According to r2SCAN, Ni2BiSbO8 [Imm2] has a Sb–neighbour distance averaged over the 6 closest atoms of 1.990 angstrom.
According to HSE06+D3, Bi3Sb3Se4S2Te3 [P1] has a Sb–neighbour distance averaged over the 6 closest atoms of 2.942 angstrom.
According to HSE06, SrSbO3 [C2/m] has a Sb–neighbour distance averaged over the 6 closest atoms of 2.126 angstrom.
At the HSE06 level, Sb2Si2O7 [C2/m] shows a Sb–neighbour distance averaged over the 6 closest atoms of 2.338 angstrom.
According to rev-vdW-DF2, BiGeSbTe4 [Cm] has a Sb–neighbour distance averaged over the 6 closest atoms of 3.110 angstrom and a Bi–neighbour distance averaged over the 6 closest atoms of 3.150 angstrom.
According to PBEsol, KSSbSe [Cm] has a Sb–neighbour distance averaged over the 6 closest atoms of 2.835 angstrom.